* Mg3TiSe5 (space group P-3m1): r2SCAN+rVV10 (remark: the magnetic order is undecided) net magnetic moment μ 0.03 μB/atom
* monoclinic BaSrTiF6 (space group Pc, No. 7): r2SCAN+U net magnetic moment μ 0.00 μB/atom
* trigonal Co3C2 (space group P-3m1, No. 164): r2SCAN meta-GGA (remark: the magnetic order is undecided) net magnetic moment μ 0.00 μB/atom
* orthorhombic Nb5Ge4 (space group Pnma, No. 62): r2SCAN meta-GGA net magnetic moment μ 0.00 μB/atom